Simulation summary

A Ga atom (bonded to 4 O at 1.80 to 1.92 Å) in amorphous InGaZnO4 (cooled at 3 K/ps) (defect-free, quenched sample 6) was studied in HSE06 on r2SCAN geometries (remark: such values missed their lab check; a learned potential made the glass), where its ⁷¹Ga C_Q equals -24.1 MHz.